When the reaction AlH(CH3)2* → AlH(CH3)* + CH3* on Al/Ni-terminated NiAl(110) precovered with 7.5 Cl per nm² (0.94 nm² cell) is calculated with r2SCAN+rVV10//rev-vdW-DF2 (remark: the same calculation in rev-vdW-DF2 missed its lab check on clean surfaces' barriers; the layer rearranges into a higher form than its reference, and a lower one may exist), the barrier height from the adsorbed reactant to the transition state is 0.38 eV.
We ran optB88-vdW//rev-vdW-DF2 on adsorbed CF3CCHC(CF2)O → adsorbed CF2CCHC(CF2)O + adsorbed F on θ-CuAl2(101) with Al/Cu termination (remark: the same calculation in rev-vdW-DF2 missed its lab check) and found that its barrier height from the adsorbed reactant to the transition state is 0.22 eV.
When the reaction Si2H6* → 2 SiH3* on Si-terminated tetragonal MoSi2(112) precovered with 3.6 (Cp) per nm² (surface cell area 1.65 nm²) is calculated with r2SCAN+rVV10//rev-vdW-DF2 (remark: the same calculation in rev-vdW-DF2 missed its lab check on clean surfaces' barriers; the barrier may be too high, as the path starts above the reactants' lowest state; the layer rearranges into a higher form than its reference, and a lower one may exist; the search may have missed a lower arrangement of the layer), the barrier height from the adsorbed reactant to the transition state is 1.58 eV and the apparent activation energy relative to the gas-phase reactant is 1.25 eV.
When the reaction SiCl2OC(CH3)(CHC(CH3)(O))* → SiClOC(CH3)(CHC(CH3)(O))* + Cl* on Co/Si-terminated CoSi2(110) is calculated with rev-vdW-DF2 (remark: this method missed its lab check), the barrier height from the adsorbed reactant to the transition state is 0.22 eV.
We ran optB88-vdW//rev-vdW-DF2 on the reaction Rh(C2H4)2(acac)* → Rh(C2H4)(acac)* + C2H4* on Rh(111) precovered with 1.3 acac per nm² (1.57 nm² cell, acac: acetylacetonate) (remark: the same calculation in rev-vdW-DF2 missed its lab check on clean surfaces' barriers; DFT didn't follow the whole path) and found that its barrier height from the adsorbed reactant to the transition state is 0.61 eV and its apparent activation energy relative to the gas-phase reactant is -1.80 eV.
We ran rev-vdW-DF2 on the reaction SiHF2* → SiHF* + F* on Si-terminated ZrSi2(021) (axes c < a < b) (remark: this method missed its lab check) and found that its barrier height from the adsorbed reactant to the transition state is 0.97 eV.
When the dissociation of adsorbed (CH3)2NNH2 into adsorbed CH3N(CH2)NH2 and H on C2H5-precovered Ru(0001) (4.9 C2H5 per nm²) (surface cell area 1.02 nm²) is calculated with RPBE//rev-vdW-DF2 (remark: the layer has a lower arrangement that the search missed; the search may have missed a lower arrangement of the layer; the reactant is unbound in this method, so this means little), the barrier height from the adsorbed reactant to the transition state is 1.07 eV.
We ran optB88-vdW//rev-vdW-DF2 on the reaction CHCCH* → CHC* + CH* on Ni/Si-terminated NiSi(111) precovered with 13.0 O per nm² (1.16 nm² cell) (remark: the same calculation in rev-vdW-DF2 missed its lab check on clean surfaces' barriers; the surface itself rearranges; the layer rearranges into a lower form than its reference; the layer has a lower arrangement that the search missed; the barrier may be too high, as the path starts above the reactants' lowest state; counts from the reactant's rearranged layer; the top may be too high, as its layer is in a higher form than the reactant's; may include a further rebuilding of the surface) and found that its barrier height from the adsorbed reactant to the transition state is 2.45 eV.
When the reaction SiH(CH3)3* → SiH(CH3)2* + CH3* on Ir(111) precovered with 1.9 hfac per nm² (1.61 nm² cell, hfac: hexafluoroacetylacetonate) is calculated with RPBE//rev-vdW-DF2 (remark: the barrier may be too high, as the path starts above the reactants' lowest state; further bonds break past the saddle; the reactant is unbound in this method, so this means little), the barrier height from the adsorbed reactant to the transition state is 1.52 eV.
We ran r2SCAN+rVV10//rev-vdW-DF2 on H2 dissociation (H2* → 2 H*) on Mo(110) with 1.8 preadsorbed CH2CHCHCH2 per nm² (surface cell area 1.12 nm²) (remark: the same calculation in rev-vdW-DF2 missed its lab check on clean surfaces' barriers; the layer has a lower arrangement that the search missed) and found that its barrier height from the adsorbed reactant to the transition state is 0.18 eV, its activation energy of the reverse reaction from the separately adsorbed products is 1.51 eV and its apparent activation energy relative to the gas-phase reactant is -0.45 eV.
When CH4* → CH3* + H* on Al/Ir-terminated IrAl(110) with 7.8 CH3/nm² preadsorbed (surface cell area 1.02 nm²) is calculated with RPBE//rev-vdW-DF2 (remark: the barrier may be too high, as the path starts above the reactants' lowest state), the barrier height from the adsorbed reactant to the transition state is 2.66 eV, the activation energy of the reverse reaction from the separately adsorbed products is 0.58 eV, the apparent activation energy relative to the gas-phase reactant is 2.70 eV and the TS energy shift, covered minus clean surface, gas-referenced is 1.72 eV.
When CH3OH* → CH3* + OH* on Si-terminated Mo5Si3(110) is calculated with RPBE//rev-vdW-DF2 (remark: a structure isn't fully relaxed), the barrier height from the adsorbed reactant to the transition state is 0.92 eV and the apparent activation energy relative to the gas-phase reactant is 0.98 eV.